DFT results

- VOF (P41212): HSE06 max. atomic spin moment m<sub>s</sub> 1.643 Bohr magnetons
- MnB<sub>2</sub> (manganese diboride) (P6/mmm, #191): HSEsol max. atomic spin moment m<sub>s</sub> 3.255 Bohr magnetons; vs experimental value: ordered moment 2.6 μB (for Mn, 77 K)
- Bi<sub>2</sub>CeLi<sub>3</sub> (P-3m1, #164): PBEsol+SOC max. atomic spin moment m<sub>s</sub> 0.855 Bohr magnetons, maximum absolute local orbital moment 0.737 Bohr magnetons